formula	space group	method	lattice parameter along the a axis [Å]	lattice constant c [Å]	crystallographic density Dx [g/cm³]	mean NN distance [Å]	average nearest-neighbor distance around Sr (CN = 6) [Å]	measured
SrSi₂	P3̄m1, trigonal	DFT-r2SCAN	3.977	5.139	3.392	2.672	3.166	SrSi2 (cubic, P4332): density = 3.35 g/cm³